First-principles data

[r²SCAN+rVV10] Pb2SI2 (P-4m2): density ρ = 6.71 g/cm^3, energy relative to the most stable decomposition products = 102 meV atom⁻¹, cohesive energy per atom = 3.05 eV per atom
[r2SCAN meta-GGA] PaPt2Sn2 (P21/m), no spin: density ρ = 12.83 g/cm^3, cohesive energy per atom = 5.48 eV per atom, electronic DOS g(E_F) = 0.61 per eV per atom
[r²SCAN+rVV10] Pd₂IBrCl₂ (Pc): density ρ = 5.29 g/cm^3, cohesive energy per atom = 2.90 eV per atom
[r²SCAN+rVV10] MoCl4 (Cmmm): density ρ = 3.28 g/cm^3, energy relative to the most stable decomposition products = 40 meV atom⁻¹, cohesive energy per atom = 3.38 eV per atom, electronic DOS g(E_F) = 0.56 per eV per atom [experiment: MoCl4 (phase not stated): density 3.2 g/cm³, cohesive energy 3.37 eV per atom (heats of formation)]
[r²SCAN+rVV10] NaSnC₆ (P-1): density ρ = 3.21 g/cm^3, cohesive energy per atom = 6.40 eV per atom, electronic DOS g(E_F) = 0.086 per eV per atom
[r2SCAN meta-GGA] Rh₄Be₅ (P-31m): density ρ = 8.13 g/cm^3, energy relative to the most stable decomposition products = 22 meV atom⁻¹, cohesive energy per atom = 5.15 eV per atom, electronic DOS g(E_F) = 0.36 per eV per atom
[HSE06 hybrid DFT] Rb2MnGeCl6 (Fm-3m): density ρ = 3.05 g/cm^3
[r²SCAN+U] Ca₄VO₅ (R-3m): density ρ = 3.75 g/cm^3, energy relative to the most stable decomposition products = 26 meV atom⁻¹
[r2SCAN meta-GGA] Mo₃Hg (Pm-3n): density ρ = 12.37 g/cm^3, energy relative to the most stable decomposition products = 380 meV atom⁻¹, cohesive energy per atom = 3.96 eV per atom, electronic DOS g(E_F) = 0.51 per eV per atom
[r2SCAN meta-GGA] Sc₂FeSi₂ (P4/mbm): density ρ = 4.08 g/cm^3, cohesive energy per atom = 5.06 eV per atom, electronic DOS g(E_F) = 0.421 per eV per atom
[r²SCAN+rVV10] Eu2SBr2 (P-3m1): density ρ = 5.38 g/cm^3, energy relative to the most stable decomposition products = 56 meV atom⁻¹, cohesive energy per atom = 4.51 eV per atom
[r²SCAN+rVV10] PdSeO3 (P21/m): density ρ = 5.16 g/cm^3, energy relative to the most stable decomposition products = 5 meV atom⁻¹, cohesive energy per atom = 3.84 eV per atom
[r²SCAN+U+rVV10] CoO(OH) (cobalt(III) oxide hydroxide) (P2₁/c): density ρ = 4.88 g/cm^3, energy relative to the most stable decomposition products = 32 meV atom⁻¹ [experiment: CoO(OH) (NaHF2 type, R-3m): density 4.92 g/cm³ (X-ray density, X-ray powder diffraction)]
[r2SCAN meta-GGA] Ir₂FeGa (P4/mmm): density ρ = 15.48 g/cm^3, energy relative to the most stable decomposition products = 22 meV atom⁻¹, cohesive energy per atom = 5.77 eV per atom, electronic DOS g(E_F) = 0.27 per eV per atom
[r2SCAN meta-GGA] Fe₃Pd (R-3m): density ρ = 8.83 g/cm^3, cohesive energy per atom = 4.53 eV per atom, electronic DOS g(E_F) = 0.48 per eV per atom
[r²SCAN+rVV10] Tl2TeS3 (Pnma): density ρ = 6.44 g/cm^3, energy relative to the most stable decomposition products = -34 meV atom⁻¹, cohesive energy per atom = 3.02 eV per atom